Simulation summary

Within r2SCAN+rVV10, C<sub>8</sub>H<sub>6</sub>BrCl<sub>3</sub>O (P-1) is found to have a theoretical VBM–CBM gap of 3.9 eV.